Simulation summary

With ωB97X-D3(BJ), we obtain for the gas-phase ligand exchange Ru(Me-amd)2(CO)2 + SiH(CH3)3 → RuH(Me-amd)(CO)2 + Si(CH3)3(N(C(CH3)(NCH3))(CH3)) (Me-amd: N,N'-dimethylacetamidinate) a r(Ru–N) of the reacting bond in the first reactant of 2.09 Å, a MBO(Ru–N) for the reacting bond in the first reactant of 1.02, a Hirshfeld charge q_Ru in reactant 1 of 0.42 e, a reacting Si-H bond distance in reactant 2 of 1.49 Å, a second-reactant Mayer bond order for the Si–H bond that undergoes reaction of 0.94 and a Hirshfeld charge on Si in the second reactant of 0.36 e.